Calculated properties

Hf3Al3N [#227] was studied in r²SCAN, where its theoretical band gap including spin-orbit coupling equals 0.00 eV.